Calculated properties

Compound & Space group & Functional & Averaged Sr self-IFC [N/m] & Averaged Hf self-IFC [N/m] & Averaged S self-IFC [N/m] \\
\hline
Sr2HfS4 & Pbam & r²SCAN+rVV10 & 95 & 153 & 111 \\